Simulation summary

| compound | space group | case | lab value | functional | remark | result |
|---|---|---|---|---|---|---|
| WTiC₂ | R3̄m | (101̄0) facet, 4.4 Å film | - | PBE | - | mean nearest-neighbour (NN) spacing 1.999 Å; distance between the top and bottom atomic planes of the slab 3.385 Å; minimum interatomic distance 1.911 Å |
| ScZn₂ | I4₁/amd | - | - | LDA | - | density of states N(E) averaged over approximately EF ± 0.4 eV 0.653 states/eV per atom |
| Hf2CN | C2/m | (010) surface, 6.5 Å film | - | PBE | - | mean nearest-neighbour (NN) spacing 2.146 Å; distance between the top and bottom atomic planes of the slab 4.853 Å; minimum interatomic distance 2.114 Å |
| IrSbS | Pmn21 | (100) surface, 3.8 Å film | - | HSE06@PBE | - | electron affinity (EA) 4.45 eV |
| Co | Fm3̄m | (111) facet, 16.0 Å film | Co (Fm-3m): mean surface energy = 2.282 J/m² (high temperature, near melting point) | PBE | doubtful: it includes the strain energy of another functional's geometry | surface energy per unit area 2.08 J m⁻² |
| CoAl₂ | P3̄m1 | - | - | LDA | doubtful: it includes the strain energy of another functional's geometry | ΔEf -0.24 eV/atom |
| ordered Si₀.₅Ge₂.₅C₂ | Cm | - | - | GFN1-xTB (tight binding) | doubtful: it relaxed to a cell whose proportions differ from the given one's by over 8% | volume per atom 14.3 Å³ per atom |
| Sc₂GaAlO₆ | R3 | Sn substituting for Ga, 1 in 4 | - | optB86b-vdW | - | M_tot per cell 0.999 μB; maximum spin magnetic moment on a single atom 0.331 μB |
| Sn2SiGe3 | P3m1 | In substituting for Sn (site 2 of 2), 25% In | - | LDA | - | density of states N(E) averaged over approximately EF ± 0.4 eV 0.166 states/eV per atom |
| wurtzite InP | P6₃mc | (101̄0) facet, 14.6 Å film | InP (F-43m): surface energy = 0.86 J/m² ((110) face, fracture surface energy) | revPBE | doubtful: it includes the strain energy of another functional's geometry | surface energy per unit area 0.45 J m⁻² |
| GeBi₂Te₄ | R3̄m | neutral Bi antisite on the Te site (3-fold site), 28-atom cell | undoped GeBi2Te4 (R-3m): band gap = 0.18 eV | optB88-vdW | - | calculated maximum gap around the Fermi energy 0.502 eV; calculated E_LUMO − E_HOMO 0.000 eV |
| CaHfO₂F₂ | R3m | (112̄0) facet, 3.7 Å film | - | HSE06@PBE | - | calculated direct band gap 5.752 eV |
| AgCuO | P4₃22 | - | - | PET-MAD-S 1.6 (machine-learned potential) | - | volume per atom 15.4 Å³ per atom |
| CoCu₃ | Pmmm | (110) facet, 4.1 Å film | - | PBEsol | - | mean nearest-neighbour (NN) spacing 2.411 Å; distance between the top and bottom atomic planes of the slab 2.121 Å; minimum interatomic distance 2.211 Å |
| LiFe₂ZnAs₂ | P4mm | Ni substituting for Li, 1 in 4 | - | MACE-MPA-0 (machine-learned potential) | - | substitutional energy 0.93 eV |
| olivine-type LiFeAsO₄ | - | - | - | r2SCAN | not the ground state | volume per atom 11.1 Å³ per atom |
| CaFCl | P6₃/mmc | (112̄0) facet, 7.9 Å film | - | PBE+D3(BJ) | - | ionisation energy 6.80 eV |
| γ-NaFeO₂ | - | neutral interstitial Li atom, 32-atom cell, from the pure elements | - | r2SCAN | doubtful: it includes the strain energy of another functional's geometry | E_f -0.41 eV |
| FeCoNi | Imm2 | (010) facet, 7.0 Å film | - | PBEsol | - | surface energy per unit area 2.76 J m⁻² |
| AgO4I | I-42m | (110) surface, 7.4 Å film | - | HSE06@PBE | - | electron affinity (EA) 5.72 eV |
| Pt₃CoSi₄ | P2₁/m | - | - | PBEsol | - | ΔEf -0.73 eV/atom |
| HfTiS₂Se₂ | Cm | two-dimensional (2D) nanosheet, 1 layer | - | PET-OMat-S (machine-learned potential) | doubtful: it includes the strain energy of another functional's geometry | ΔEf -1.32 eV/atom |
| ordered InTe₀.₅S₀.₅ | Pmn2₁ | (100) facet, 4.2 Å film | - | RPBE | - | ionisation energy 5.22 eV |
| CdP₂SnS₆ | R3̄ | two-dimensional (2D) nanosheet, 2 layers | - | r2SCAN | - | electron affinity (EA) 3.87 eV |